Simulation summary

| Formula | Symmetry | System | measured | Method | Remark | Surface energy [J/m^2] |
|---|---|---|---|---|---|---|
| (100)-oriented α-cristobalite silica surface | P41212 | 7.4 Å slab | SiO2 (amorphous): mean surface energy 0.259 J/m² (296 K, surface enthalpy, dried precipitated silica gel, heat of solution calorimetry) | MACE-MPA-0 (machine-learned potential) | - | 0.52 |
| AlN (aluminum nitride) | - | (10-10) face, 5.4 Å slab | - | SevenNet-0 (machine-learned potential) | - | 1.92 |
| (010)-oriented monoclinic zirconium dioxide surface | P21/c | 10.4 Å slab | ZrO2 (monoclinic, P21/c): mean surface energy 2.9 J/m² (surface enthalpy, hydrated surface, averaged over facets, calorimetry on nanoparticles) | LDA | - | 2.77 |
| (11-20)-oriented InAlO3 surface | R3m | 11.5 Å slab | - | GGA-PBE | - | 1.13 |
| (001)-oriented MnAu2 surface | I4/mmm | 8.6 Å slab | - | GGA-PBEsol | - | 1.63 |
| (110)-oriented LiSc surface | P4/mmm | 12.5 Å slab | - | WC | - | 0.92 |
| (100)-oriented monoclinic GaAlO3 surface | - | 5.8 Å slab | - | PBE+D3 | doubtful: it includes the strain energy of another functional's geometry | 0.89 |
| (11-20)-oriented ordered LiTa0.5Nb0.5O3 surface | R-3 | 7.7 Å slab | - | GGA-PBE | doubtful: it includes the strain energy of another functional's geometry | 1.06 |
| (100)-oriented Hf2PbSi surface | Pmn21 | 5.9 Å slab | - | GGA-PBE | - | 1.20 |
| (11-20)-oriented RuIr surface | P-6m2 | 9.5 Å slab | - | PW91 | doubtful: it includes the strain energy of another functional's geometry | 3.51 |
| (10-10)-oriented C14 HfAl2 surface | - | 9.0 Å slab | - | PET-MAD-S 1.6 (machine-learned potential) | - | 1.88 |
| BaAg2As2 | I4/mmm | (100) surface, 9.0 Å film | - | PET-MAD-S 1.6 (machine-learned potential) | - | 0.80 |
| (11-20)-oriented CoCuSbAs surface | P3m1 | 5.7 Å slab | - | MACE-MPA-0 (machine-learned potential) | - | 0.79 |
| HfTiGe2Si2 | F222 | (110) surface, 4.4 Å film | - | GGA-PBE | - | 1.36 |
| (11-20)-oriented ordered CuIn0.5Al0.5Se2 surface | P-3m1 | 3.9 Å slab | - | LDA | doubtful: it includes the strain energy of another functional's geometry | 0.27 |
| rutile HfO2 | P42/mnm | (001) surface, 6.4 Å film | - | MACE-MPA-0 (machine-learned potential) | - | 1.52 |
| (11-20)-oriented In2AlAs3 surface | P3m1 | 8.4 Å slab | - | GGA-PBE | doubtful: it includes the strain energy of another functional's geometry | 0.46 |
| (001)-oriented ordered Hf0.5Zr0.5O2 surface | P21 | 10.5 Å slab | - | LAK | doubtful: it includes the strain energy of another functional's geometry | 2.82 |
| (010)-oriented marcasite-type iron diselenide surface | Pnnm | 17.4 Å slab | - | GGA-PBEsol | doubtful: it includes the strain energy of another functional's geometry | 1.24 |
| (110)-oriented LuNiZnIn surface | F-43m | 6.9 Å slab | - | GGA-PBEsol | - | 1.21 |
| CaCdF4 | R-3m | (11-20) surface, 5.7 Å film | - | PET-MAD-S 1.6 (machine-learned potential) | - | 0.77 |
| ZrMoN2 | P-6m2 | (11-20) surface, 9.0 Å film | - | BLYP | doubtful: it includes the strain energy of another functional's geometry | 0.94 |
| (10-10)-oriented Cu2Al3 surface | P-3m1 | 3.6 Å slab | - | PET-MAD-S 1.6 (machine-learned potential) | - | 1.71 |
| Co2ZnGe | Fm-3m | (110) surface, 8.0 Å film | - | MACE-MPA-0 (machine-learned potential) | - | 1.30 |
| Ta2NbC3 | I4/mmm | (001) surface, 20.2 Å film | - | GGA-PBE | - | 1.42 |
| (010)-oriented PtSeTe surface | Cm | 7.8 Å slab | - | r²SCAN | doubtful: it includes the strain energy of another functional's geometry | 0.85 |
| hcp Hf | P63/mmc | (11-20) surface, 4.8 Å film | - | PET-MAD-S 1.6 (machine-learned potential) | - | 2.00 |
| (10-11)-oriented SrAl2Si2 surface | P-3m1 | 13.1 Å slab | - | GGA-PBE | - | 0.88 |
| MgZrN2 | R-3m | (11-20) surface, 6.4 Å film | - | rVV10 | doubtful: it includes the strain energy of another functional's geometry | 2.48 |
| (010)-oriented ordered Ge0.5Si0.5O2 surface | P21/c | 8.7 Å slab | - | GGA-PBE | - | 0.82 |
| (11-20)-oriented GaSbP6 surface | R3m | 14.5 Å slab | - | PET-OMAD-S (machine-learned potential) | - | 0.39 |
| (110)-oriented B1 niobium monocarbide surface | - | 11.0 Å slab | NbC (Fm-3m): mean surface energy 2.35 J/m² | MEAM (force field) | - | 2.66 |